Simulation summary

When Ni₂TlS₃ (R-3m) is calculated with r2SCAN shifted to the HSE06 gap, the refractive index perpendicular to the c axis at 589 nm is 4.33 and the refractive index for 589 nm light polarised parallel to the c-axis is 4.42.

When TcSr₂LiH₆ (P-3m1) is calculated with r2SCAN shifted to the HSE06 gap, the refractive index perpendicular to the c axis at 589 nm is 2.32 and the refractive index for 589 nm light polarised parallel to the c-axis is 2.23.

When CoLi₅Cl₈ (Cmmm) is calculated with r2SCAN+U shifted to the HSE06 gap, the refractive index along the a axis at 589 nm is 1.88, the real part of the refractive index for E ∥ b at 589 nm is 1.88 and the refractive index for 589 nm light polarised parallel to the c-axis is 1.89.

When NpCr₃Na₄S₈ (R-3m) is calculated with r2SCAN shifted to the HSE06 gap, the refractive index perpendicular to the c axis at 589 nm is 1.57 and the refractive index for 589 nm light polarised parallel to the c-axis is 2.54.

We ran r2SCAN shifted to the HSE06 gap on PaTlCs₂F₈ (I-4m2) and found that its refractive index perpendicular to the c axis at 589 nm is 1.61 and its refractive index for 589 nm light polarised parallel to the c-axis is 1.62.

When MnBaBr₆ (C2/c) is calculated with r2SCAN+U+rVV10 shifted to the HSE06 gap, the real part of the refractive index for E ∥ b at 589 nm is 1.08, the refractive index at 589 nm in a direction 5° from the a axis is 1.49 and the 589 nm index of refraction with vibration direction nearly normal to (001) is 1.65.

When BeCsBr₃ (C2/m) is calculated with r2SCAN+rVV10 shifted to the HSE06 gap, the refractive index at 589 nm in a direction 40° from the a axis is 1.76, the principal refractive index at 589 nm (axis inclined 41° to c) is 1.78 and the real part of the refractive index for E ∥ b at 589 nm is 1.79.

We ran r2SCAN shifted to the HSE06 gap + SOC on Hf₂PbSrO₆ (Imm2) and found that its refractive index along the a axis at 589 nm is 2.25, its real part of the refractive index for E ∥ b at 589 nm is 2.26 and its refractive index for 589 nm light polarised parallel to the c-axis is 2.26.